Computed values

amorphous InGaZnO_x (In/Ga/Zn molar ratio 10/1/1), Zn atom (neighbours O at 1.87, 1.91, 1.96 and 2.12 Å; nearest metal In at 3.01 Å; 2.76 Å from the defect) at interstitial H (charge +1; as a hydroxyl; nearest metals In at 2.5 Å, In at 2.6 Å, Zn at 2.8 Å, In at 3.1 Å and Ga at 3.3 Å) | r2SCAN (remark: not checked against measurements; a learned potential made the glass; without the cell's charged background, about 0.2 eV higher per unit of positive charge; with the core hole its sign may differ) | Zn 1s binding energy shift in the initial-state approximation, relative to the Zn mean in the pristine film 0.28 eV | ΔE_B(Zn 1s, initial state) with respect to the same site in the defect-free cell 0.45 eV
SiH4 adsorbed on the Ni/Si-terminated NiSi(111) surface | optB88-vdW//rev-vdW-DF2 (remark: the same calculation in rev-vdW-DF2 missed its lab check) | energy of adsorption (negative = exothermic) -0.31 eV
Al2Sc (Fd-3m) | RPBE (remark: not checked against measurements) | E_f(Schottky) per formula unit, defects at infinite separation 4.62 eV | formation energy of a well-separated antisite pair 2.75 eV | Al Frenkel defect formation energy per pair, non-interacting limit 4.98 eV | Sc Frenkel defect formation energy per pair, non-interacting limit 7.01 eV
an adatom of Mo on free-standing monolayer 2H-WSe2 | r2SCAN+rVV10 (remark: the same atoms are lower as another defect; not checked against measurements) | binding energy of the free neutral atom to the sheet (positive if bound) 0.73 eV
NiCl2* + SiH3* → NiCl* + SiH3Cl* step on the (111) surface of NiSi2 with Si termination | RPBE//rev-vdW-DF2 (remark: the saddle is only one stage's, and another may be higher; DFT didn't follow the whole path) | E_a relative to separately adsorbed reactants 0.83 eV
O2-for-Se substitution in a free-standing octahedral (1T) ZrSe2 monolayer | rev-vdW-DF2 (remark: the same atoms are lower as another defect; such values missed their lab check) | (+2/0) level relative to the valence band maximum -0.84 eV | (+2/0) level's depth below the conduction band minimum 1.30 eV | ε(+2/0) vs. vacuum -6.60 eV | (0/-2) level relative to the valence band maximum 0.28 eV | (0/-2) level's depth below the conduction band minimum 0.18 eV | ε(0/-2) vs. vacuum -5.48 eV
one Ag atom on free-standing monolayer 1H-MoSe2 with two Se vacancies, one in each face and as close as they can be | r2SCAN+rVV10 (remark: not checked against measurements) | out-of-plane migration barrier through the layer from the landing site 2.69 eV
Cr–Br bond cleavage on electron attachment to gas-phase CrBr giving Br⁻ and neutral Cr | CCSD(T)//ωB97X-D3(BJ) (remark: not checked against measurements) | 0 K thermochemical threshold energy 0.05 eV
clean Si(001)-(2×1) with a single substitutional C in the top layer, at the nearest equivalent site not directly bonded to the reaction site, reaction PH3(g) → PH2* + H* (dissociative adsorption) at the two atoms of one dimer (bare Si and bare Si), lateral cell area of 2.36 nm² | transition-state theory on RPBE//r2SCAN+rVV10 (remark: r2SCAN+rVV10 missed its lab check on barriers) | log10 of the rate in s⁻¹ per unoccupied site for gas-phase reactant at 1 Torr crossing the barrier at 600 °C 2.5 | log10 of the rate in s⁻¹ per unoccupied site for gas-phase reactant at 1 Torr crossing the barrier at 800 °C 2.5 | log10 of the rate in s⁻¹ per unoccupied site for gas-phase reactant at 1 Torr crossing the barrier at 1000 °C 2.6 | log10 of the rate coefficient in s⁻¹ for crossing the barrier out of the adsorbed state at 400 °C 8.3 | log10 of the rate coefficient in s⁻¹ for crossing the barrier out of the adsorbed state at 600 °C 9.3 | log10 of the rate coefficient in s⁻¹ for crossing the barrier out of the adsorbed state at 800 °C 9.9
C2H4(ads) → 2 CH2(ads) on NbSi2(10-12) with Si termination | r2SCAN+rVV10//rev-vdW-DF2 (remark: not checked against measurements) | surface reaction energy ΔE, each adsorbate in its own cell -0.40 eV
Hf(OMe)4 adsorbed on Si(100)-(2×1), with one H on each dimer atom, coverage 0.85 per nm², intact | r2SCAN+rVV10 (remark: not checked against measurements; counts from the monomer, though the vapour can be largely dimers) | adsorption energy, defined as E(adsorbate/surface) − E(surface) − E(free adsorbate) -0.49 eV
Ta((CH3)3CNH2)N adsorbed on N-terminated ε-TaN(10-11) | optB88-vdW//rev-vdW-DF2 (remark: the same calculation in rev-vdW-DF2 missed its lab check) | E_form using solid Ta and CH4, NH3 and H2 gases as references 0.12 eV
ordered Hf0.5Zr0.5O2 (Pc), O_i-O_i pair, polar orthorhombic phase, Hf and Zr in alternate (001) planes, charge 0, on the O site with 2 Zr at 2.04 to 2.16 Å and 1 Hf at 2.13 Å, atom: Hf with 8 O at 2.04 to 2.66 Å, 2.7 Å from the defect | PBEsol ΔSCF on r2SCAN geometries (remark: such values missed their lab check, which had only other elements; the frozen core may make Hf's shifts 10 to 20% too large) | binding-energy shift of the Hf 4f photoemission peak from its position in the defect-free material 0.04 eV
BN (F-43m), Frank partial of vacancy type, Burgers vector 1/3⟨111⟩, line along ⟨110⟩, fault plane (111), lowest core structure found, dipole array with cores 12 Å apart | r2SCAN (remark: not checked against measurements) | minimum relative change in atomic Voronoi volume at the B core, relative to bulk -9.2 % | max. ΔV/V_bulk of the atomic Voronoi cells at the B core 24.5 %
Cu interstitial in a-Si2N2O, defect charge +1, ensemble average over cells | DD-PBE0 on r2SCAN geometries (remark: not checked against measurements; a learned potential made the glass; the guest binds to a flaw of the glass in some cells) | effective migration barrier over 10 Å, measured from the lowest site 1.76 eV
a-InGaZnO4 with OH coverage of 6.9 nm⁻², O atom (bonded to C and Si; accepting an H bond from O; one of 3 alike) of intact adsorbed Si(OEt)4, coverage 0.86 × 10¹⁴ cm⁻² | PBEsol ΔSCF on r2SCAN+rVV10 geometries (remark: its lab check passed, but had no case like this; one small patch, and a learned potential made the glass; the surface is metastable, as it has a lower form; partly dissociated, with a bond stretched by over 18%; a bond of the surface opens) | O 1s core ionization energy (relative to the vacuum level of the surface with no adsorbate, calibrated using one experimental peak) 536.21 eV | ΔBE(O 1s) vs. the substrate peak 1.57 eV